{"compound": "CaPdSeO6", "space_group": "P312", "system": "(11-20) surface, 5.0 Å film", "method": "MS-PBEl", "remark": "doubtful: it includes the strain energy of another functional's geometry", "surface energy [J/m²]": 1.06}
{"compound": "Al4P3As", "space_group": "P3m1", "system": "(11-20) surface, 9.7 Å film", "method": "DFT-LDA", "remark": "doubtful: it includes the strain energy of another functional's geometry", "surface energy [J/m²]": 0.93}
{"compound": "Ti-Rh compound TiRh8", "space_group": "I4/mmm", "system": "(110) surface, 17.1 Å film", "method": "DFT (PBEsol)", "surface energy [J/m²]": 2.62}
{"compound": "Ti-Co-Al compound TiCoAl2", "space_group": "R-3m", "system": "(11-20) surface, 5.5 Å film", "method": "DFT (PBEsol)", "surface energy [J/m²]": 1.73}
{"compound": "Sr-Pt-In compound SrPtIn4", "space_group": "Cmcm", "system": "(110) surface, 8.8 Å film", "method": "HSE06 hybrid DFT", "remark": "doubtful: it includes the strain energy of another functional's geometry", "surface energy [J/m²]": 0.84}
{"compound": "Fe-Pt-Au compound Fe2PtAu", "space_group": "P4/mmm", "system": "(110) surface, 3.8 Å film", "method": "PBEsol+SOC", "surface energy [J/m²]": 2.02}
{"compound": "Nb-Au compound Nb3Au", "space_group": "P4/mmm", "system": "(110) surface, 7.1 Å film", "method": "r2SCAN meta-GGA", "surface energy [J/m²]": 2.03}
{"compound": "Y-Au-Zn compound Y4Au3Zn", "space_group": "P4/mmm", "system": "(110) surface, 12.6 Å film", "method": "vdW-DF-cx", "remark": "doubtful: it includes the strain energy of another functional's geometry", "surface energy [J/m²]": 1.44}
{"compound": "CuGaOS", "space_group": "P2_1/c", "system": "(001) surface, 14.7 Å film", "method": "HSE06 hybrid DFT", "surface energy [J/m²]": 0.60}
{"compound": "Ti2CO", "space_group": "I4_1/amd", "system": "(110) surface, 9.0 Å film", "method": "DFT (PBEsol)", "surface energy [J/m²]": 2.84}
{"compound": "Ra2GeO4", "space_group": "I4/mmm", "system": "(001) surface, 6.7 Å film", "method": "r2SCAN meta-GGA", "surface energy [J/m²]": 0.27}
{"compound": "zirconium titanium molybdenum carbide (ZrTiMo2C4)", "space_group": "C2/m", "system": "(010) surface, 7.7 Å film", "method": "r2SCAN meta-GGA", "remark": "doubtful: it includes the strain energy of another functional's geometry", "surface energy [J/m²]": 3.01}
{"compound": "Pt-Ni-Cu-Al compound Pt2NiCuAl6", "space_group": "P3m1", "system": "(11-20) surface, 6.2 Å film", "method": "MACE-MPA-0 (machine-learned potential)", "surface energy [J/m²]": 1.27}
{"compound": "Sc4GeO8", "space_group": "C2/m", "system": "(100) surface, 10.1 Å film", "method": "r²SCAN+D3(BJ)-ATM", "surface energy [J/m²]": 1.45}
{"compound": "Pt7Cu5", "space_group": "C2/m", "system": "(010) surface, 4.0 Å film", "method": "DFT (PBEsol)", "surface energy [J/m²]": 2.32}
{"compound": "Ag-Cu compound Ag8Cu", "space_group": "P-1", "system": "(100) surface, 9.4 Å film", "method": "SevenNet-0 (machine-learned potential)", "surface energy [J/m²]": 0.90}